Within r2SCAN+rVV10//rev-vdW-DF2, acac adsorbed on Ir(100) (acac: acetylacetonate) (remark: the same calculation in rev-vdW-DF2 missed its lab check) is found to have a formation energy w.r.t. CH4(g) + H2O(g) + H2(g) of 3.88 eV. zinc blende BeO with Mg on 8.33% of the cation sites (stress-free, one quasi-random Be44Mg4O48 cell) was studied in r2SCAN+rVV10, where its average Bader charge of Be equals 1.75 e, its average Bader charge of Mg equals 1.72 e and its average Bader charge of O equals -1.75 e. Within r2SCAN, an O atom (bonded to 3 In; to 4 In without the defect; 3.29 Å from the defect) at interstitial H (charge +1; as a hydroxyl; nearest metals Zn at 2.6 Å, In at 2.7 Å, In at 3.0 Å, In at 3.0 Å and In at 3.0 Å) in amorphous 2:1:1 indium-gallium-zinc oxide (remark: not checked against measurements; a learned potential made the glass; includes a lasting rearrangement of the glass; without the cell's charged background, about 0.2 eV higher per unit of positive charge; with the core hole its sign may differ) is found to have an O 1s binding energy shift in the initial-state approximation, relative to the O mean in the pristine film of 0.36 eV and a defect-induced initial-state shift in the O 1s binding energy of the same atom of 0.33 eV. (CH3)2NNH2(ads) → CH3N(CH2)NH2(ads) + H(ads) on Rh(111) at a CH2CHCH2 precoverage of 3.0 nm⁻² (surface cell area 1.01 nm²) was studied in RPBE//rev-vdW-DF2 (remark: the barrier may be too high, as the path starts above the reactants' lowest state; the layer rearranges into a higher form than its reference, and a lower one may exist; any barrier to entering the layer is left out), where its saddle-point energy with respect to the gaseous reactant equals 2.12 eV. A complex of nitrogen on the oxygen site and tin on the hafnium site (N_O–Sn_Hf) in baddeleyite-type HfO2 (charge +2, spin 1/2, on the O site with 3 Hf at a mean 2.08 Å, about C1 symmetry, nucleus: O with 3 Hf at 2.05 to 2.15 Å, 2.6 Å from the atom with the most spin) was studied in DD-PBE0 on HSE06 geometries, where its ¹⁷O isotropic hyperfine coupling constant equals -5.95 MHz, its ¹⁷O dipolar hyperfine coupling T (A∥ = a_iso + 2T) equals -5.54 MHz and its local spin population from Voronoi analysis equals 0.033 electrons. interstitial F at the Al-terminated θ-CuAl2(001)/Ta-terminated WC-type TaN(0001) coincidence interface (minimum-energy site, areal solute density 1/1.08 nm⁻², commensurate 3:15 surface cells, θ = 15°, ε(TaN) = 0.1%, -3.7%) was studied in r2SCAN (remark: an idealized interface, with no sites tried inside the TaN), where its nearest Al neighbor distance of the F solute equals 1.92 Å and its Voronoi cell volume of the F solute equals 14.3 Å³. The reaction N-SiH2(NHtBu)* + H → N-SiH2* + tBuNH2 (ligand's removal by a hydrogen atom; following N-H* + SiH2(NHtBu)2 → N-SiH2(NHtBu)* + tBuNH2; the grafted Si is bonded to one NH of the surface) on β-Si3N4(0001) with 6.0 NH2 and 6.0 NH per nm² (1.50 nm² cell) was studied in HSE06-D3(BJ)//r2SCAN+rVV10 with a CCSD(T) cluster correction (remark: not checked against measurements; the saddle covers only part of the step), where its transition-state energy above the adsorbed reactants equals 0.53 eV, its TS energy relative to isolated reactants equals 0.57 eV and its back-reaction barrier from the surface-bound products equals 0.18 eV. Within RPBE, Ge dangling bond with two Ge and one O back bonds near the Ge(001)/SiO2 interface (0.6 Å into the Ge from interface 1, total charge 0, reaction: Ge• + HCl → Ge-Cl + H) (remark: one path at one site in one model; a route with other bond changes is lower; the released atom ends up bonded, not free; an end point may not be fully relaxed; may include a change elsewhere in the stack; more than one step, with one saddle converged; not checked against measurements) is found to have a saddle-point energy relative to the neutral dangling bond and HCl at infinite separation of 2.59 eV. An O atom (bonded to 3 In and 1 Ga; to 2 In and 1 Ga without the defect; 2.60 Å from the defect) at an O vacancy holding one H (charge -1; as H on metal; the missing O was bonded to 2 In and 1 Ga; nearest metals Ga at 1.7 Å, In at 1.8 Å, In at 2.2 Å, Ga at 3.1 Å and Ga at 3.4 Å) in amorphous In-Ga-Zn oxide (In:Ga:Zn = 3:2:1) was studied in HSE06 on r2SCAN geometries (remark: such values missed their lab check; a learned potential made the glass; it may ionize in a larger cell; metals trap two of the electrons, and in HSE06 such forms are almost never as stable as charge +1), where its NQCC C_Q for ¹⁷O equals 3.71 MHz. the reaction HfCp(NH)Cl3* → HfCpCl3* + NH* on Hf/N-terminated HfN(100) was studied in harmonic transition-state theory on rev-vdW-DF2 (remark: this method missed its lab check on barriers), where its decadic logarithm of the forward rate coefficient in s⁻¹ at 200 °C equals -9.3, its decadic logarithm of the forward rate coefficient in s⁻¹ at 300 °C equals -5.5, its decadic logarithm of the forward rate coefficient in s⁻¹ at 400 °C equals -2.9 and its log10 of the site-normalized backward rate constant in s⁻¹ at unit coverages, 300 °C equals 6.7. Within HISS, an O vacancy with added F near the interface of nitrided SiO2 on the polar faces of 4H-SiC (0.9 Å into the amorphous SiO2 from interface 1, the Si face, (0001), of 4H-SiC against nitrided SiO2) (remark: one site in one model; not checked against measurements) is found to have a ΔEr for passivation at EF = (Ec + Ev)/2 of 4H-SiC (atoms exchanged with F2 molecules, negative = exothermic) of -4.78 eV and a passivation energy E_pass (HF in, 1/2 H2 out, negative = exothermic) at midgap Fermi level of 4H-SiC of -1.74 eV. A surface O atom (bonded to 2 In, and to Si of the adsorbate; level with the adsorbate-free surface's top heavy atom) beside the adsorbed product of the step O-H* + SiH(NMe2)3 → O-SiH(NMe2)2* + HNMe2 on hydroxylated bixbyite In2O3(111), with 3.4 bridging OH per nm² (coverage 0.56 per nm²) was studied in PBEsol ΔSCF on r2SCAN+rVV10 geometries (remark: its lab check passed, but had no case like this; the product may have lower forms), where its O 1s binding energy (referenced to the vacuum level of the adsorbate-free surface, calibrated to one measured line) equals 534.98 eV and its ΔBE(O 1s) vs. the substrate peak equals 0.92 eV.